First-principles data

Mg$_{5}$HgSe$_{4}$Te$_{2}$ [P3m1, trigonal] by DFT-PBEsol -> bulk modulus 43 GPa